DFT results

With r²SCAN+D3(BJ), we obtain for Sn2TiS4Se2 (space group C2/m) a bulk modulus of 35 GPa.

With PBEsol, we obtain for VMoC (space group P3m1) a bulk modulus of 261 GPa.